DFT results

Y3SiO [Pnma] was studied in r2SCAN meta-GGA, where its modulus of rigidity (G) equals 56 GPa and its E-modulus equals 139 GPa.

Hf4CN3 [R-3m, no. 166] was studied in phonons alone in r²SCAN, at 300 K, where its electron mean free path λ at 300 K (r2SCAN) equals 6.0 nm.

Within r2SCAN meta-GGA, SrLaMnNbO6 [Pc, no. 7] is found to have an average volume per atom of 13 A^3/atom.

Hf3SiO8 [P-43m, no. 215] was studied in r2SCAN meta-GGA, where its D_calc equals 9.20 g/cm³, its E_compound − E_competing phases equals 69 meV per atom and its cohesive energy equals 7.43 eV per atom.

BaZrN2 [P4/nmm, no. 129] was studied in full matrix elements in PBEsol, on HSE06's bands, where its electron mobility calculated with full electron–phonon matrix elements equals 93 cm²/Vs.

PbTi2O6 [Pbcn, no. 60] was studied in r²SCANh, where its ΔEf equals -2.5 eV per atom.

Within r²SCAN+U, Li3Ni5O10 [P1, no. 1] (remark: without scattering by spins) is found to have a lattice thermal conductivity along the a axis at 300 K from the Boltzmann transport equation with r2SCAN+U of 12.35 W/(m K), a lattice thermal conductivity along the b axis at 300 K (BTE, r2SCAN+U) of 6.14 W/(m K), a c-axis lattice thermal conductivity at 300 K from the Boltzmann transport equation with r2SCAN+U of 7.36 W/(m K), a lattice thermal conductivity along the most conductive direction at 300 K (BTE, r2SCAN+U) of 13.55 W/(m K) and a κl,avg (300 K, isotopically pure, BTE, r²SCAN+U) of 9.66 W/(m K).

Within r²SCAN+rVV10, from the Fermi surface, Y5Bi4Te [I4/m] is found to have a mean intraband plasma frequency of 3.11 eV.

Within a calculation of effective masses (r²SCAN on HSE06's structure, without spin-orbit coupling), indium diiodide (InI2) [Pnna, no. 52] is found to have a splitting between the spin-up and spin-down conduction band minima of 0.00 eV, an energy separation to the next conduction band at the CBM of 0.10 eV, a minimum VB1–VB2 splitting over states near the VBM of 0.00 eV, a minimum eigenvalue of the hole effective-mass tensor of 3.93 mₑ, a mh* along the heaviest direction of 7.30 mₑ and a depth of the highest opposite-spin valence state below the valence band maximum of 0.00 eV.

BaMg3Zn2 [P6/mmm] was studied in r2SCAN meta-GGA, where its average volume per atom equals 25 A^3/atom.

Ag2BeSiTe4 [I-42m, no. 121] (gap: HSE06, wavelength: 589, thickness: 500) was studied in r²SCAN with independent particles and HSE06's gap, where absorption reaches 1 per μm (remark: by direct transitions alone, 0.19 eV above the indirect gap), where its E(α = 1 μm⁻¹) equals 1.05 eV.

CsMgH3 [R-3m, no. 166] was studied in r2SCAN meta-GGA, where its D_calc equals 3.20 g/cm³, its E_compound − E_competing phases equals -1 meV per atom and its cohesive energy equals 2.21 eV per atom.

Within r2SCAN meta-GGA, Tm3B5O12 [Pmna, no. 53] is found to have an average volume per atom of 9 A^3/atom.

NdScSi [I4/mmm, no. 139] was studied in r²SCAN+rVV10, where its mean interband contribution to Im ε between 800 and 2500 nm equals 18.3, its spectrally averaged (700–1350 nm) volume-normalised absorption of a small nanosphere in water equals 4.6 μm² per μm³ and its spectrally averaged (400–700 nm) volume-normalised absorption of a small nanosphere in water equals 16.5 μm² per μm³.

chalcopyrite CdSiAs2 [I-42d] was studied in r²SCAN, of the electrons alone, at long wavelengths, where its refractive index anisotropy (Δn) equals 0.018 and its index of refraction equals 3.373.

FeSi-type PtAl was studied in r2SCAN meta-GGA, where its modulus of rigidity (G) equals 84 GPa and its E-modulus equals 220 GPa.